DFT results

Crystal, Case, Functional, Remark, Result
non-crystalline InGaZnO₄, "O atom (bonded to 1 In, 1 Ga and 2 Zn; 2.97 Å from the defect) at interstitial H (charge +1; as a hydroxyl; nearest metals Ga at 2.3 Å, Ga at 2.4 Å, Zn at 2.6 Å, Zn at 2.6 Å and Ga at 2.9 Å)", HSE06 on r2SCAN geometries, such values missed their lab check; a learned potential made the glass, quadrupole coupling C_Q of ¹⁷O -2.55 MHz
amorphous In-Ga-Zn oxide (In:Ga:Zn = 3:1:2), "O atom (bonded to 2 In and 1 Ga at 1.81 to 2.14 Å), defect-free, quenched sample 1", r2SCAN with semicore states, such values missed their lab check; a learned potential made the glass, quadrupole coupling C_Q of ¹⁷O 4.83 MHz
amorphous In-Ga-Zn oxide (In:Ga:Zn = 5:1:6), "O atom (bonded to 2 In and 2 Zn; 3.29 Å from the defect) at interstitial H (charge -1; as a hydroxyl; nearest metals Zn at 2.4 Å, Zn at 2.5 Å, In at 2.7 Å, Zn at 2.9 Å and Zn at 3.3 Å)", LAK on r2SCAN geometries, "such values missed their lab check; a learned potential made the glass; it may ionize in a larger cell; metals trap two of the electrons, and in HSE06 such forms are almost never as stable as charge +1", quadrupole coupling C_Q of ¹⁷O 1.94 MHz
amorphous In-Ga-Zn-O (In:Ga:Zn = 4:1:1), "O atom (bonded to 3 In and 1 Zn; 3.85 Å from the defect) at interstitial H (charge +1; as a hydroxyl; nearest metals Ga at 2.4 Å, In at 2.6 Å, In at 2.6 Å, In at 2.9 Å and Ga at 3.2 Å)", r2SCAN meta-GGA, such values missed their lab check; a learned potential made the glass, quadrupole coupling C_Q of ¹⁷O -4.39 MHz; field-gradient asymmetry η 0.44
amorphous In-Ga-Zn oxide (In:Ga:Zn = 1:1:4), "O atom (bonded to 1 In, 1 Ga and 1 Zn; 3.72 Å from the defect) at interstitial H (charge -1; as H on metal; nearest metals Ga at 1.6 Å, In at 2.2 Å, Zn at 2.5 Å, In at 3.4 Å and Ga at 3.5 Å)", LAK on r2SCAN geometries, such values missed their lab check; a learned potential made the glass; usually not the lowest form at this charge; includes a lasting rearrangement of the glass, quadrupole coupling C_Q of ¹⁷O 3.75 MHz
amorphous In-Ga-Zn-O (In:Ga:Zn = 1:1:2), "O atom (bonded to 3 Ga; to 1 In and 3 Ga without the defect; 3.42 Å from the defect) at interstitial H (charge -1; as H on metal; nearest metals Zn at 1.7 Å, Zn at 1.7 Å, Ga at 2.5 Å, Zn at 3.0 Å and Ga at 3.2 Å)", r2SCAN meta-GGA, such values missed their lab check; a learned potential made the glass; usually not the lowest form at this charge, quadrupole coupling C_Q of ¹⁷O -3.49 MHz; field-gradient asymmetry η 0.72
amorphous In-Ga-Zn-O (In:Ga:Zn = 1:3:6), "O atom (bonded to 4 Zn at 1.91 to 2.02 Å), defect-free, melt-quenched sample 3", r2SCAN meta-GGA, such values missed their lab check; a learned potential made the glass, quadrupole coupling C_Q of ¹⁷O -1.80 MHz; field-gradient asymmetry η 0.36
amorphous In-Ga mixed oxide with a molar In-to-Ga ratio of 1:1, "O atom (bonded to 1 In and 2 Ga at 1.80 to 2.06 Å), defect-free, melt-quenched sample 4", r2SCAN meta-GGA, such values missed their lab check; a learned potential made the glass, quadrupole coupling C_Q of ¹⁷O 5.12 MHz; field-gradient asymmetry η 0.29